First-principles data

m-HfO₂, Sc-Zr pair (Sc_{Hf}–Zr_{Hf}), charge 0, spin 1/2, about C1 symmetry, nucleus: Sc with 7 O at 2.06 to 2.33 Å, part of the defect, 2.19 Å from the atom with the most spin | HSE06 (remark: transition-metal guests' couplings missed their lab check) | principal ⁴⁵Sc hyperfine value (smallest in size) -11.3 MHz | principal ⁴⁵Sc hyperfine value (middle in size) -11.6 MHz | principal ⁴⁵Sc hyperfine value (largest in size) -12.3 MHz | core-polarization part of the isotropic ⁴⁵Sc hyperfine coupling 1.32 MHz
4H-CSi, Sc-vacancy pair (Sc_{Si}–v_{C}), 4H polytype, charge 0, spin 1/2, on the hexagonal site of C and the quasi-cubic site of Si, about Cs symmetry, nucleus: Sc with 4 C at 2.13 to 2.91 Å, part of the defect, 2.84 Å from the atom with the most spin | HSE06 (remark: transition-metal guests' couplings missed their lab check) | principal ⁴⁵Sc hyperfine value (smallest in size) 0.65 MHz | principal ⁴⁵Sc hyperfine value (middle in size) -11.9 MHz | principal ⁴⁵Sc hyperfine value (largest in size) 33.9 MHz | core-polarization part of the isotropic ⁴⁵Sc hyperfine coupling -15.8 MHz